DFT results

## one Pt atom on a perfect, vacancy-free 1T-HfSe2 ML sheet (freestanding)
r²SCAN+rVV10 results
remark: not checked against measurements
penetration barrier through the sheet from the most stable site: 1.50 eV

## lone zinc atom on a free-standing one-layer GaSe membrane with one missing Se atom in the top face
RPBE on r²SCAN+rVV10 geometries results
remark: not checked against measurements; a lower state that displaces an atom of the sheet isn't counted
penetration barrier through the sheet from the most stable site: 0.97 eV

## single Sb atom on unsupported 1H-phase MoTe2 monolayer with one Mo atom removed
HSE06+rVV10 on r²SCAN+rVV10 geometries results
remark: not checked against measurements; leaving the opening costs more
penetration barrier through the sheet from the most stable site: 2.28 eV

## one Zr atom on free-standing monolayer 1T-TiS2 with two S vacancies, one in each face and as close as they can be
r²SCAN+rVV10 results
remark: not checked against measurements; the empty opening is metastable; at its deepest site the atom has taken the place of one Ti, which it pushed off; a lower state that displaces an atom of the sheet isn't counted
penetration barrier through the sheet from the most stable site: 1.58 eV